Computed values

Rb6Zn4Sn5S17 [I-4m2] by r²SCAN+rVV10 => mean Bader charge on rubidium atoms 0.84 e, mean Bader charge on zinc atoms 0.93 e, mean Bader charge on tin atoms 1.60 e, mean Bader charge on sulfur atoms -0.99 e
Ca<sub>8</sub>MgSr<sub>2</sub> [No. 123] by r²SCAN => mean Bader charge on strontium atoms 0.91 e, mean Bader charge on calcium atoms 0.12 e, mean Bader charge on magnesium atoms -2.77 e